Computed values

## ordered Ba<sub>0.5</sub>Sr<sub>0.5</sub>TiO<sub>3</sub> (P4mm)
r2SCAN results
volume per atom: 12.4 Å³ per atom